Simulation summary

With r2SCAN+rVV10, we obtain for the etch step (*O)3SiH + HF(g) → (*O)3SiF + H2(g) (HF replacing H) on α-cristobalite SiO2(101) with 4.9 Si-H per nm² (1.63 nm² cell) (remark: not checked against measurements) an adsorption energy of the pre-reaction complex (negative if exothermic) of -0.35 eV, an energy of reaction for infinitely separated reactants and products of -1.50 eV, an E(adsorbed products) − E(separated reactants) of -1.57 eV and an E_des of the gaseous product of 0.06 eV.
With HSE06-D3(BJ)//r2SCAN+rVV10 with a ωB97M-V cluster correction, we obtain for the reaction GeCl4(g) → GeCl3* + Cl* (dissociative adsorption) at two bonded surface atoms (bare Si and bare Si) on otherwise H-covered Si(110) (1.25 nm² cell) (remark: not checked against measurements) a precursor-state adsorption energy before reaction (negative = bound) of -0.51 eV and an energy of reaction, from isolated reactants to product of -3.11 eV.